DFT results

Compound, Space group, Case, Theory, Remark, Result
hexagonal La2O3, -, "carbon substituting for oxygen, net magnetization 1 μB (q = +1), 2 μB (q = 0), metastable geometry for q = 0", DD-r2SCAN, one charge is never the lowest (negative U), mass-weighted displacement ΔQ between the charge states (+1/0) 4.46 amu^½ Å; largest displacement of an atom between the charge states (+1/0) 0.34 Å
tetragonal rutile SnO2, -, "oxygen self-interstitial, spin-polarized, total moment 1 μB at charge state +1 and 0 μB at charge state 0", DD-r2SCAN, -, mass-weighted displacement ΔQ between the charge states (+1/0) 4.17 amu^½ Å; largest displacement of an atom between the charge states (+1/0) 0.28 Å
monoclinic ZrO2, P21/c, "As on O's site, on the O site with 3 Zr neighbours at a mean 2.09 Å, net spin 1 μB at charge 0 and 0 μB at charge -1", DFT-HSE06, it has rearranged away from the named sites; one charge is never the lowest (negative U), mass-weighted displacement ΔQ between the charge states (0/-1) 2.23 amu^½ Å; largest displacement of an atom between the charge states (0/-1) 0.16 Å
diamond cubic Si, Fd-3m, "Sn on Si's site next to interstitial Cl, net spin 0 μB at charge +1 and 1 μB at charge 0", DD-r2SCAN, the pair isn't bound at some charges, mass-weighted displacement ΔQ between the charge states (+1/0) 1.49 amu^½ Å; largest displacement of an atom between the charge states (+1/0) 0.20 Å
diamond-cubic Ge, Fd-3m, "vacancy of Ge next to interstitial O, net spin 1 μB at charge -1 and 0 μB at charge -2", DFT-r2SCAN, -, mass-weighted displacement ΔQ between the charge states (-1/-2) 2.66 amu^½ Å; largest displacement of an atom between the charge states (-1/-2) 0.22 Å
alpha-Al2O3, R-3c, "interstitial Pt, net spin 1 μB at charge -1 and 0 μB at charge -2, in a metastable form at charge -2", DD-r2SCAN, one charge is never the lowest (negative U), mass-weighted displacement ΔQ between the charge states (-1/-2) 4.50 amu^½ Å; largest displacement of an atom between the charge states (-1/-2) 0.57 Å
H_i in the interfacial region of GeO2 on Ge(001), -, "site in a-GeO2 at 5.0 Å from interface no. 1, coordinated by 1 O in the +1 state and by 1 O in the -1 state", DFT-HSE06, "one site in one model; a metastable level; includes a wider rearrangement of the stack; the H stays a proton, with its electrons on the stack's own atoms; not converged with the cell's size; this method missed its lab check", mass-weighted displacement ΔQ between the charge states (0/-1) 10.7 amu^½ Å
4H-SiC, P6_3mc, "carbon monovacancy complexed with an interstitial hydrogen atom, at the h site of C, total magnetic moment 1 μ_B for q = +2 and 0 μ_B for q = +1, metastable configuration for q = +1", DD-r2SCAN, one charge is never the lowest (negative U), mass-weighted displacement ΔQ between the charge states (+2/+1) 1.76 amu^½ Å; largest displacement of an atom between the charge states (+2/+1) 0.18 Å
C, Fd-3m, "substitutional platinum dopant, spin-polarized, total moment 3 μB at charge state -1 and 2 μB at charge state -2", HISS, -, mass-weighted displacement ΔQ between the charge states (-1/-2) 1.49 amu^½ Å; largest displacement of an atom between the charge states (-1/-2) 0.10 Å
an N dangling bond (backed by two Si) near the interface of Si3N4 on GaN(1-100), -, 1.5 Å into the amorphous Si3N4 from interface 1, DFT-HSE06, one site in one model; this method missed its lab check; includes rebonding, mass-weighted displacement ΔQ between the charge states (+1/0) 5.4 amu^½ Å
near-interface hydrogen interstitial in a-HfO2/ML-WS2, -, "5.6 Å inside a-HfO2 from interface 2, coordinated by 1 O (q = +1) or 3 Hf (q = -1)", HSE06+D3(BJ), "one site in one model; a metastable level; the H stays a proton, with its electrons on the stack's own atoms; this method missed its lab check; includes rebonding", mass-weighted displacement ΔQ between the charge states (0/-1) 5.4 amu^½ Å
C-type Y2O3, -, "cobalt substituting for yttrium, Y site surrounded by 6 O atoms averaging 2.28 Å away, m_tot(q = +2) = 6 μB, m_tot(q = +1) = 5 μB, q = +1 not in its ground-state configuration", HISS, the same atoms are lower as another defect; the spin is unsure, mass-weighted displacement ΔQ between the charge states (+2/+1) 2.76 amu^½ Å; largest displacement of an atom between the charge states (+2/+1) 0.16 Å